DFT results

Ga1 In1 O4 Zn1 (No. 160), Co_In, modeled as ordered, spin-1/2 defects of charge +1 at 1 × 10²⁶ m⁻³, scattering by free carriers omitted; r2SCAN + T-matrix and Boltzmann transport (remark: this method missed its lab check on dopants that give free carriers; leaves out scattering by the defect's spin or reorientation; the change in the bonds probably reaches beyond the atoms calculated; the real, disordered material conducts heat much less well); mean phonon-defect scattering rate from the mass change alone (0.5 THz) 0.0037 ns⁻¹; mean phonon-defect scattering rate from the mass change alone (1 THz) 0.057 ns⁻¹; mean phonon-defect scattering rate from the mass change alone (1.5 THz) 0.29 ns⁻¹; mean phonon-defect scattering rate from the mass change alone (2 THz) 0.68 ns⁻¹; mean phonon-defect scattering rate from the mass change alone (3 THz) 12 ns⁻¹; mean phonon-defect scattering rate from the mass change alone (4 THz) 13 ns⁻¹